Computed values

Q: What does HISS give for C on Hf's site near the interface of monoclinic HfO2(001) on amorphous SiO2 (0.4 Å from interface 2 on the m-HfO2 side, 7-fold O-coordinated site) (remark: one site in one model; shallow levels aren't counted; includes a wider rearrangement of the stack; its depth differs with its charge)?
A: The stable charge with the Fermi level at the VBM of monoclinic HfO2 is 2 e and the stable charge with the Fermi level at the CBM of monoclinic HfO2 is -2 e.